First-principles data

DFT-HSE06 predicts that the complex formed by Al substituting for Si and Cl substituting for C in 4H-SiC (4H polytype, charge -1, spin 1/2, on the hexagonal site of C and the quasi-cubic site of Si, about C1 symmetry, nucleus: Cl with 2 Si at 2.17 to 2.47 Å and 1 Al at 2.25 Å, part of the defect, 2.47 Å from the atom with the most spin) has a quadrupole coupling eQVzz/h of ³⁵Cl of -17.3 MHz, a field-gradient asymmetry η of 0.74, a net spin on the atom (in its Voronoi cell) of 0.018 electrons, a net s spin on the atom (in its PAW sphere) of 0.004 electrons, a net p spin on the atom (in its PAW sphere) of 0.009 electrons and a net d spin on the atom (in its PAW sphere) of 0.002 electrons.